Formula; Space group; System; Functional; N(E) within ~0.2 eV of EF [states/eV per atom]; Energy relative to the unstrained structure [meV/atom]; Mean biaxial stress (tension positive) [GPa]
Y₄SnSbS₂; No. 10; under biaxial strain of -2.4% in the (010) plane; DFT (PBEsol); 0.382; 10.98; -3.235